First-principles data

crystal	symmetry	system	theory	workfunction [eV]
hexagonal Zr4GaN2(10-11) surface	P63/mmc, #194	-	GGA-PBEsol	3.64
TmPt2Si	Pnma	(100) surface	r2SCAN meta-GGA	3.00
tetragonal Hf3Ge(201) surface	P42/n, #86	-	r2SCAN meta-GGA	3.65
La3Ni	Pnma	(001) surface	r2SCAN meta-GGA	2.94
rhombohedral HoSc2Fe9(11-26) surface	R-3m, #166	-	r2SCAN meta-GGA	3.78
Sc12Cu5In	Immm	(110) surface	r2SCAN meta-GGA	3.57
Cu3Au-type NbIr3(211) surface	-	-	r2SCAN meta-GGA	4.79
orthorhombic Y2Ni2Al(013) surface	Immm, #71	spin polarisation off	r2SCAN meta-GGA	3.42
hexagonal Hf5Ge3(10-12) surface	P63/mcm, #193	-	r2SCAN meta-GGA	3.96
Sc2ZrCo	Pnma	(210) surface, no spin	r2SCAN meta-GGA	3.21
cubic Ag3Sn2Ge3P6(110) surface	I-43m, #217	-	r2SCAN meta-GGA	4.87
Ba3Zn2Al	C2/c	(100) surface	r2SCAN meta-GGA	2.33